First-principles data

Cu2 Pd8 Se1 (space group Immm, #71) was studied in r2SCAN meta-GGA, where its mean Bader basin volume (Pd) equals 15.9 Å³, its mean Bader basin volume (Cu) equals 11.5 Å³ and its mean Bader basin volume (Se) equals 14.6 Å³.